DFT results

rearranged amorphous Si3N4 with NH2 and NH groups, one impact of a neutral 25 eV Ne atom, incident along the normal, aimed at a point 0.1 Å from the highest Si atom, on a line that passes 0.60 Å from H 0.7 Å above the top and 0.66 Å from N at the top, slab at 0 K
functional: PBEsol on r2SCAN geometries
remark: not checked against measurements; a longer run might end differently; one trajectory, not a mean; a learned potential made the glass
ΔE from the pre-impact slab and free projectile to the relaxed slab and everything that left it, at rest: 6.29 eV

adsorbate-free Cu(100), one impact of a neutral 50 eV Ar atom, normal incidence, aim line 0.95 Å off one topmost Cu and 1.75 Å off a second topmost Cu, 0 K
functional: PBEsol on r2SCAN geometries
remark: not checked against measurements; an atom ended towards the impact's periodic image; one trajectory, not a mean
ΔE from the pre-impact slab and free projectile to the relaxed slab and everything that left it, at rest: 2.03 eV

reconstructed F-terminated a-SiO2 surface, one impact of a neutral 35 eV Ar atom, incident along the normal, aimed at a point 0.1 Å from the highest atom, which is F, on a line that passes 0.10 Å from F 0.8 Å above the top and 1.02 Å from Si 0.4 Å below the top, slab at 0 K
functional: DFT-r2SCAN
remark: not checked against measurements; a longer run might end differently; the slab is thin for this impact; one trajectory, not a mean; a learned potential made the glass
ΔE from the pre-impact slab and free projectile to the relaxed slab and everything that left it, at rest: 4.72 eV

bare amorphous Al2O3, one impact of a neutral 15 eV Ar atom, θ = 0°, aim point 0.1 Å from the topmost Al, impact parameter 0.10 Å to an Al 0.5 Å below the top and 1.69 Å to an O at the top, T = 0 K
functional: r2SCAN+rVV10 on r2SCAN geometries
remark: not checked against measurements; one trajectory, not a mean; a learned potential made the glass
ΔE from the pre-impact slab and free projectile to the relaxed slab and everything that left it, at rest: 0.43 eV

fluorinated m-HfO2(-111) (18.3 F nm⁻²) after 4.6 nm⁻² O → 2 F exchanges, one impact of a neutral 25 eV Ar atom, normal incidence, aimed 0.1 Å from the highest Hf atom, on a line passing 1.35 Å from an F 1.2 Å above the top and 1.67 Å from an F 1.0 Å above the top, slab at 0 K
functional: r2SCAN+rVV10 on r2SCAN geometries
remark: not checked against measurements; one trajectory, not a mean
ΔE from the pre-impact slab and free projectile to the relaxed slab and everything that left it, at rest: 1.44 eV

Si(100)(2×1)-H, one H per dimer atom, with F substituted for H at 6.8 nm⁻², one impact of a neutral 25 eV Ar atom, polar angle 0°, aim 0.1 Å from highest Si, trajectory clearing F at 1.5 Å above the top by 0.59 Å and Si at the top by 0.10 Å, T_slab = 0 K
functional: r2SCAN+rVV10 on r2SCAN geometries
remark: not checked against measurements; one trajectory, not a mean
ΔE from the pre-impact slab and free projectile to the relaxed slab and everything that left it, at rest: 3.21 eV

bare amorphous InGaZnO4, one impact of a neutral 15 eV Ar atom, incident along the normal, aimed at a point 0.1 Å from the highest In atom, on a line that passes 1.69 Å from O at the top and 0.10 Å from In 1.2 Å below the top, slab at 0 K
functional: RPBE on r2SCAN geometries
remark: not checked against measurements; one trajectory, not a mean; a learned potential made the glass
ΔE from the pre-impact slab and free projectile to the relaxed slab and everything that left it, at rest: 1.74 eV

Si0.5Ge0.5(100)-p(2×2) (clean, buckled dimers), one impact of a neutral 25 eV Ar atom, incidence 0° from the normal, target 0.1 Å from the centre of the widest open gap between the top atoms, straight path 0.51 Å from Ge located 2.9 Å below the top and 1.52 Å from Ge located 4.3 Å below the top, T_slab = 0 K
functional: r2SCAN+rVV10 on r2SCAN geometries
remark: not checked against measurements; one trajectory, not a mean; too near zero to tell its sign
ΔE from the pre-impact slab and free projectile to the relaxed slab and everything that left it, at rest: 0.05 eV

adsorbate-free W(110), one impact of a neutral 75 eV Ar atom, normally incident on a substrate at 0 K, aimed 0.1 Å off the outermost tungsten atom, along a line 0.10 Å from top-layer tungsten and 1.48 Å from tungsten 2.1 Å beneath the top
functional: PBEsol on r2SCAN geometries
remark: not checked against measurements; a longer run might end differently; one trajectory, not a mean
ΔE from the pre-impact slab and free projectile to the relaxed slab and everything that left it, at rest: 4.76 eV

p(2×2) asymmetric-dimer model of clean Ge(100), one impact of a neutral 25 eV Ar atom, normal incidence, impact parameter 0.78 Å to Ge (3.0 Å below the top) and 1.28 Å to another Ge (4.4 Å below the top), slab at 0 K
functional: r2SCAN+rVV10 on r2SCAN geometries
remark: not checked against measurements; not converged with the k-mesh; one trajectory, not a mean
ΔE from the pre-impact slab and free projectile to the relaxed slab and everything that left it, at rest: 2.23 eV